Calculated properties

DFT-r2SCAN run on FeCoNi3Pt3 (C2/m, No. 12) (remark: doubtful: the cell and its end members may not have kept one structure) finished: energy of mixing ΔE_mix (reference states: FeCoPt6 and FeCoNi6, both in space group Fm-3m) = -40.40 meV per atom